{"compound": "HfZrO4", "space_group": "Pc", "system": "Al on Hf's site next to Sc on Hf's site, polar orthorhombic phase, Hf and Zr in alternate (001) planes, charge -1, spin 1/2, about C1 symmetry, nucleus: Hf with 7 O at 2.05 to 2.25 Å, 3.65 Å from the atom with the most spin", "method": "DD-PBE0 on HSE06 geometries", "remark": "this charge is never the stable one", "net spin on the atom (in its Voronoi cell) [electrons]": -0.001}
{"compound": "zinc-blende Si0.5Ge0.5", "system": "Mn_{Si} center, an ordered alloy, charge +1, spin 1, about Td symmetry, nucleus: Si with 4 Ge at 2.39 to 2.41 Å, 3.94 Å from the atom with the most spin, mean of 12 alike", "method": "DD-PBE0 on HSE06 geometries", "remark": "may be spin-contaminated", "net spin on the atom (in its Voronoi cell) [electrons]": -0.017}
{"compound": "ferroelectric orthorhombic hafnium dioxide", "system": "N_{O}-F_{O} associate, charge +1, spin 1/2, on the O site with 3 Hf at a mean 2.10 Å and the O site with 3 Hf at a mean 2.10 Å, about C1 symmetry, nucleus: Hf with 6 O at 2.03 to 2.28 Å and 1 N at 2.20 Å, 2.2 Å from the atom with the most spin", "method": "DD-PBE0 on HSE06 geometries", "remark": "the electron may be partly the host's own", "net spin on the atom (in its Voronoi cell) [electrons]": -0.006}
{"compound": "monoclinic ZrO2", "space_group": "P21/c", "system": "Mn on Zr's site, charge +2, spin 1/2, about C1 symmetry, nucleus: Zr with 7 O at 2.03 to 2.33 Å, 3.94 Å from the atom with the most spin", "method": "HSE06 hybrid DFT", "remark": "the ground state is unsure; may be spin-contaminated", "net spin on the atom (in its Voronoi cell) [electrons]": 0.022, "net s spin on the atom (in its PAW sphere) [electrons]": 0.004, "net p spin on the atom (in its PAW sphere) [electrons]": 0.001, "net d spin on the atom (in its PAW sphere) [electrons]": 0.015}
{"compound": "4H-SiC", "space_group": "P63mc", "system": "B on C's site next to P on C's site, 4H polytype, charge +1, spin 1/2, on the quasi-cubic site of C and the quasi-cubic site of C, about C1 symmetry, nucleus: Si with 4 C at 1.88 to 1.90 Å, 4.76 Å from the atom with the most spin", "method": "DD-PBE0 on HSE06 geometries", "net spin on the atom (in its Voronoi cell) [electrons]": 0.014}
{"compound": "β-trisilicon tetranitride", "system": "Hf_{Si}-Hf_{Si} associate, charge -1, spin 1/2, about C1 symmetry, nucleus: Si with 4 N at 1.68 to 1.74 Å, 3.24 Å from the atom with the most spin", "method": "DD-PBE0 on HSE06 geometries", "net spin on the atom (in its Voronoi cell) [electrons]": 0.001}
{"compound": "beta-gallia", "space_group": "C2/m, #12", "system": "V_{O}-Ca_{Ga} associate, charge +2, spin 1/2, on the Ga site with 4 O at a mean 1.84 Å and the O site with 3 Ga at a mean 1.91 Å, about C1 symmetry, nucleus: Ga with 6 O at 1.92 to 2.08 Å, 2.06 Å from the atom with the most spin", "method": "DD-PBE0 on HSE06 geometries", "net spin on the atom (in its Voronoi cell) [electrons]": -0.006}
{"compound": "hexagonal lanthanum(III) oxide", "space_group": "P-3m1, #164", "system": "Y_{La}-Y_{La} associate, charge -1, spin 1/2, about C1 symmetry, nucleus: Y with 7 O at 2.22 to 2.95 Å, part of the defect, 5.26 Å from the atom with the most spin", "method": "PBEsol on HSE06 geometries", "remark": "the defect's images may have set the spin's place", "net spin on the atom (in its Voronoi cell) [electrons]": 0.043}
{"compound": "alpha-quartz SiO2", "space_group": "P3221", "system": "Ge on Si's site next to Zr on Si's site, charge -1, spin 1/2, about C1 symmetry, nucleus: Si with 4 O at 1.59 to 1.64 Å, 3.08 Å from the atom with the most spin", "method": "DD-PBE0 on HSE06 geometries", "remark": "a lower, rearranged state exists", "net spin on the atom (in its Voronoi cell) [electrons]": 0.007}
{"compound": "wurtzite gallium(III) nitride", "space_group": "P63mc, #186", "system": "V_{Ga}-In_{Ga} associate, charge -1, spin 1, about Cs symmetry, nucleus: Ga with 4 N at 1.92 to 1.95 Å, 1.93 Å from the atom with the most spin, mean of 2 alike", "method": "HSE06 hybrid DFT", "net spin on the atom (in its Voronoi cell) [electrons]": -0.002, "net s spin on the atom (in its PAW sphere) [electrons]": -0.005, "net p spin on the atom (in its PAW sphere) [electrons]": -0.010, "net d spin on the atom (in its PAW sphere) [electrons]": 0.010}
{"compound": "diamond cubic elemental silicon", "space_group": "Fd-3m, #227", "system": "Sb_{Si}-Au_{Si} associate, charge 0, spin 1, about C3v symmetry, nucleus: Si with 3 Si at 2.33 to 2.35 Å and 1 Sb at 2.53 Å, 4.17 Å from the atom with the most spin, mean of 3 alike", "method": "HSE06 hybrid DFT", "remark": "the ground state is unsure", "net spin on the atom (in its Voronoi cell) [electrons]": 0.016, "net p spin on the atom (in its PAW sphere) [electrons]": 0.007}
{"compound": "diamond-cubic germanium", "system": "Co_{Ge} center, at the measured lattice, charge 0, spin 1/2, about C3v symmetry, nucleus: Ge with 4 Ge at 2.44 to 2.46 Å, 3.99 Å from the atom with the most spin, mean of 3 alike", "method": "HSE06 hybrid DFT", "remark": "may be spin-contaminated", "net spin on the atom (in its Voronoi cell) [electrons]": -0.002, "net s spin on the atom (in its PAW sphere) [electrons]": 0.002, "net p spin on the atom (in its PAW sphere) [electrons]": -0.006}